Computed values

We ran DFT (r2SCAN) on P at the Σ5 (001) twist grain boundary in fcc Ir (one solute atom per 0.74 nm²) (remark: not checked against measurements) and found that its ΔE$_{seg}$,FS from substitutional bulk Ir, minimum-energy site on either fracture surface, negative if bound is -4.41 eV.
When Ta at the Ir(111)/TiN(111) coincidence interface with Ti-terminated TiN (one solute atom per 1.02 nm², matched at 16:13 surface cells, rotated by 13.9°, TiN strained by 0.8% and 0.8%) is calculated with DFT (r2SCAN) (remark: not checked against measurements; an idealized interface, with no sites tried inside the TiN; the conductor would break within itself first), the ΔE$_{seg}$^s, bulk Ir substitutional site → TiN fracture surface (negative if segregation is favored) is 4.51 eV.
We ran DFT (r2SCAN) on F at the Ir(111)/β-Si$_{3}$N$_{4}$(0001) coincidence interface (one solute atom per 1.60 nm², matched at 25:3 surface cells, rotated by 30°, Si3N4 strained by 3.2% and 3.2%) (remark: not checked against measurements; an idealized interface, with no sites tried inside the Si3N4; may not be fully relaxed; includes a transfer of charge that parted faces wouldn't have) and found that its ΔE$_{seg}$^s, bulk Ir substitutional site → Si$_{3}$N$_{4}$ fracture surface (negative if segregation is favored) is -6.42 eV.
When Si at the Ir(111)/TaN(0001) coincidence interface with Ta-terminated WC-type TaN (one solute atom per 1.02 nm², matched at 16:13 surface cells, rotated by 13.9°, TaN strained by 2.7% and 2.7%) is calculated with DFT (r2SCAN) (remark: not checked against measurements; an idealized interface, with no sites tried inside the TaN; the host has moments that may be an artifact; the conductor would break within itself first), the ΔE$_{seg}$^s, bulk Ir substitutional site → TaN fracture surface (negative if segregation is favored) is -0.50 eV.
We ran DFT (r2SCAN) on interfacial S at coincident Ir(111)/Ti(0001) (one solute atom per 1.02 nm², matched at 16:13 surface cells, rotated by 13.9°, Ti strained by 2.7% and 2.7%) (remark: not checked against measurements; an idealized interface, with no sites tried inside the Ti; the interface's composition is only metastable; a lower structure may exist; a lower, rearranged form isn't counted; the conductor would break within itself first) and found that its energy of segregation to the free titanium fracture surface from substitutional solution in bulk iridium (negative when exothermic) is -6.24 eV.
We ran DFT (r2SCAN) on Th at the metal/ceramic-type coincidence boundary joining Ir(111) to the Si-terminated (111) face of 3C-SiC (one solute atom per 0.77 nm², matched at 4:3 surface cells, rotated by 30°, SiC strained by 1.9% and 1.9%) (remark: not checked against measurements; an idealized interface, with no sites tried inside the SiC; the conductor would break within itself first) and found that its solute free-surface segregation energy, Ir fracture surface vs bulk Ir substitutional site (negative if favourable) is -4.37 eV.